Na4Al3Ge20 (Pm-3n), face: (1 0 0); r2SCAN+rVV10 (remark: with most of the surface rearranged); Wulff-shape surface energy Σγ_hkl A_hkl/ΣA_hkl 0.84 J/m2; ECS flatness 1; elongation of the crystal's equilibrium form 1; sphericity of the Wulff shape 0.97; nanoparticle formation energy (size 5 nm) 0.065 eV/atom; contribution of {100} to the surface area of the equilibrium crystal shape (ECS) 0.0 %
TaCo3 (P63/mmc), (11-20) surface; r2SCAN; work function Φ 4.52 eV
barium yttrium sulfide BaY₂S₄ (Pnma, #62); r2SCAN+rVV10; magnetic moment per atom 0.00 Bohr magnetons per atom
copper magnesium titanium telluride Cu₂MgTiTe₄ (P4̄2m, #111); r2SCAN+rVV10; rigidity modulus 15 GPa; E-modulus 39 GPa
Al16As7P9 (P2/m); r2SCAN; magnetic moment per atom 0.00 Bohr magnetons per atom
LiSrLa3ZnSb2O12 (P21), (011) surface; r2SCAN; surface formation energy 1.04 J/m2
Zn₇Ge(SH)₁₂Cl₂F₂ (P1, #1); r2SCAN; mean atomic volume 18.4 Å^3/atom
L10 FePd (P4/mmm), (101) surface; r2SCAN; work function Φ 4.61 eV
KSr₁₅Ir₈Ta₈O₄₈ (R3, #146), neutral missing O atom; r2SCAN; change in net magnetic moment per vacancy 0.86 Bohr magnetons
strontium bromide (Pa3̄, #205); r2SCAN+rVV10; density 3.94 g cm⁻³; formation energy with respect to competing phases 45 meV atom⁻¹; E_coh 4.00 eV/atom; vs measured: SrBr2 (P4/n): density = 4.2 g/cm³ (297 K), cohesive energy = 263.6 kcal/mol
copper beryllium telluride CuBeTe₂ (R3m, #160); optB86b-vdW; mean atomic volume 23.7 Å^3/atom
manganese(II) hexafluoroarsenate (P2₁, #4); r2SCAN+U+rVV10; compression modulus 21 GPa
Zn₅SCl₄ (I4₁/a, #88); r2SCAN; mean atomic volume 32.8 Å^3/atom
CoSbTe (P21/c); r2SCAN; calculated bandgap energy 0.00 eV
SrH₂S₄ (P1̄, #2); rev-vdW-DF2; magnetic moment per atom 0.00 Bohr magnetons per atom
ordered Ge₀.₅Si₀.₅ (R3̄m, #166); r2SCAN; density 3.90 g cm⁻³; formation energy with respect to competing phases 14 meV atom⁻¹; E_coh 4.26 eV/atom